[r²SCAN+rVV10//rev-vdW-DF2] CoCl₂* → CoCl* + Cl* on Co/Si-terminated CoSi(100) with 8.5 Cl/nm² preadsorbed, A = 1.17 nm² (remark: this method puts whole depositions too far uphill; the surface itself rearranges; the energy of spin polarization is rev-vdW-DF2's; the layer rearranges into a higher form than its reference, and a lower one may exist; an adsorbed state may be short-lived; the products may have a lower form, or attract; the slab's lower magnetic state isn't used; may be off by tenths of an eV, from the treatment of spin): energy change of the surface reaction, each species adsorbed on its own = 0.67 eV
[r²SCAN+rVV10] rearranged bare-surface C54-TiSi₂(001) with 30.6 F atoms per nm² adsorbed, cell area 1.57 nm² (remark: a rebuilt layer, which a real surface needn't reach): mean Bader charge before modification of surface Si bonded to 1 F of the added atoms = -0.60 e, avg. Bader partial charge, surface Si carrying 1 added F, after modification = 0.55 e, mean length of the intact back bonds to Si, Ti before the modification (surface Si bonded to 1 F of the added atoms) = 2.576 Å, mean length of the intact back bonds to Si, Ti after the modification (surface Si bonded to 1 F of the added atoms) = 2.652 Å
[r²SCAN+rVV10] otherwise bare Si₀.₅Ge₀.₅(001)-2×1 surface, biaxially strained by −2.0% to match the in-plane lattice of Si, reaction Al(CH3)2* → AlCH3* + CH3* (decomposition of an adsorbed fragment; the group's CH3 moves to a surface Si atom that is three or more bonds from its site, and its Al atom bonds to a surface Si atom that is two bonds from its site) at the two atoms of one dimer (Si-Al(CH3)2 and Si-CH3), surface supercell of 2.36 nm² (remark: this method missed its lab check on barriers; a state with two lone dangling bonds may have a lower, spin-polarized form; one random arrangement of the alloy; the surface rearranged as it relaxed): forward barrier from the beginning of the reaction path = 0.45 eV, reverse barrier height E_b,rev = 1.30 eV
[DFT (r2SCAN)] amorphous In-Ga-O with In:Ga = 1:5, O atom (bonded to 3 Ga at 1.93 to 1.99 Å), quenched sample no. 8, free of defects (remark: such values missed their lab check; a learned potential made the glass): ¹⁷O quadrupolar coupling constant C_Q = 4.21 MHz, EFG asymmetry parameter η = 0.35
[PBE0-D3(BJ)//ωB97X-D3(BJ)] gaseous Fe(acac)3, name: tris(acetylacetonato)iron: adiabatic electron affinity (AEA) = 1.76 eV
[ωB97M-V//ωB97X-D3(BJ)] the gas-phase protolysis WBr2F3 + HF → WBrF4 + HBr: Eckart κ(T) for the highest transition state at T = 100 °C = 1, Eckart κ(T) for the highest transition state at T = 200 °C = 1, Eckart κ(T) for the highest transition state at T = 300 °C = 1, Eckart κ(T) for the highest transition state at T = 400 °C = 1
[DFT (r2SCAN)] amorphous Ga-Zn-O with Ga:Zn = 2:1, O atom (bonded to 2 Ga and 1 Zn at 1.85 to 1.90 Å) (the lower in coupling of 2 such), quenched sample no. 3, free of defects (remark: such values missed their lab check; a learned potential made the glass): ¹⁷O quadrupolar coupling constant C_Q = 3.57 MHz, EFG asymmetry parameter η = 0.26
[RPBE on r²SCAN geometries] cubic NiSi₂ (space group Fm3̄m, cubic), diffusion of interstitial lithium (remark: not checked against measurements): activation energy for migration in three dimensions = 2.15 eV, transition-state solution energy of Li, highest saddle, vs. elemental bulk Li = 2.63 eV
[HSE06 on r²SCAN geometries] In-Ga-Zn oxide (amorphous, 3:2:1 metal atomic ratio), In atom (bonded to 6 O; 3.73 Å from the defect) at an O vacancy holding one H (charge +1; as H on metal; the missing O was bonded to 1 In, 1 Ga and 1 Zn; nearest metals Ga at 1.8 Å, Zn at 1.9 Å, In at 2.3 Å, Ga at 3.2 Å and Ga at 3.5 Å) (remark: such values missed their lab check, which had only other elements; a learned potential made the glass): ¹¹⁵In NMR quadrupolar coupling parameter C_Q = 284 MHz
[optB88-vdW on rev-vdW-DF2 geometries] bare CoSi2(111), ending in a Si-Co-Si trilayer, ordered monolayer of the amine C4H11N (R-NH2 → RNH2*, R = butyl), 5.47 molecules/nm², 2 per cell (remark: not checked against measurements; not every molecule is bonded to the surface): ΔE_rxn per molecule (vs uncoated surface + gas, negative if favourable) = -0.92 eV
[DFT-PBEsol] polar orthorhombic (Pca21) ZrO2 with Ga on 6.25% of the cation sites and compensating vacancies on 1.56% of the O sites, (001) film at -2% biaxial strain, one quasi-random Zr30Ga2O63 cell, uniform polarization reversal through the tetragonal structure (remark: the same calculation in r2SCAN+rVV10 missed its lab check; real films switch at far lower fields): E_c,int from the path's maximum slope, forward direction = 10.7 MV/cm, intrinsic switching field from the maximum slope of the energy path, backward = 7.3 MV/cm
[rev-vdW-DF2] ring fragment cyclo[CH₂CH₂CH₂CH₂CH₂] on Al-terminated D0_23-ZrAl₃(110) (remark: this method missed its lab check on binding energies): ΔG_ads (harmonic approximation, 200 °C, 10 Pa) = 0.73 eV, ΔG_ads (harmonic approximation, 300 °C, 10 Pa) = 0.95 eV, ΔG_ads (harmonic approximation, 400 °C, 10 Pa) = 1.17 eV
[DFT (r2SCAN)] Cu (space group Fm3̄m, cubic), ordered substitutional alloy with Os occupying 1/16 of the Cu sites, charge-neutral Cu₁₅Os supercell (Im-3m) (remark: good to about 1 Å³): volume difference from the pure host crystal per osmium atom = 3.6 Å³
[DFT (r2SCAN)] tetragonal SnO₂(100) slab (space group P4₂/mnm, tetragonal), structure type: rutile, slab thickness: 19.0 Å, surface cell: 1×1 (relaxed), atomic plane spacing at cut: 0.53 Å, termination: O (both sides), atom: outermost O: outward displacement from the ideal bulk position = 0.13 angstrom, magnitude of the lateral shift from the unrelaxed bulk position = 0.26 angstrom, net Bader charge = -1.16 e, nearest O–Sn separation = 1.999 angstrom
[HSE06 on r²SCAN geometries] amorphous In-Ga-Zn oxide (In:Ga:Zn = 2:1:3), O atom (bonded to 3 In and 1 Zn; 3.86 Å from the defect) at interstitial H (charge -1; as H on metal; nearest metals Zn at 1.9 Å, In at 1.9 Å, Zn at 2.1 Å, Zn at 2.2 Å and In at 3.4 Å) (remark: such values missed their lab check; a learned potential made the glass; usually not the lowest form at this charge; includes a lasting rearrangement of the glass): ¹⁷O quadrupolar coupling constant C_Q = 2.85 MHz
[DFT (r2SCAN)] amorphous Ga-Zn oxide (Ga:Zn = 1:1), Zn atom (bonded to 4 O; 3.95 Å from the defect) at interstitial H (charge +1; as a hydroxyl; nearest metals Zn at 2.4 Å, Zn at 2.4 Å, Zn at 2.6 Å, Ga at 2.7 Å and Zn at 2.7 Å) (remark: such values missed their lab check; a learned potential made the glass; includes a lasting rearrangement of the glass): ⁶⁷Zn NMR quadrupolar coupling parameter C_Q = 24.4 MHz, EFG asymmetry parameter η = 0.65